Computed values

r2SCAN+rVV10 run on silanol-terminated SiO2 (α-cristobalite, (101) face) with 4.9 single ≡Si–OH sites per nm², O atom (in C5H12CuNO; bonded to C and Cu; accepting an H bond from O) of the adsorbed product of the step O-H* + Cu(dmap)2 → O-Cu(dmap)* + Hdmap (dmap = 1-dimethylamino-2-propoxo), coverage = 0.61/nm2 (remark: the product may have lower forms) finished: O-C bond distance = 1.41 Å, O-Cu bond distance = 1.87 Å, H···A distance as acceptor A in O–H···A = 1.57 Å, vertical distance above the highest heavy atom of the adsorbate-free surface = 1.4 Å
r2SCAN+rVV10 run on clean Mo(110), O atom (bonded to C, and to 2 Mo of the surface; one of 2 alike) of intact adsorbed Cr(CO)6, coverage = 0.89/nm2 finished: O-C bond distance = 1.35 Å, shortest O–Mo_surf bond distance = 2.13 Å, longest O–Mo bond length to the surface = 2.27 Å, vertical distance above the highest heavy atom of the adsorbate-free surface = 1.7 Å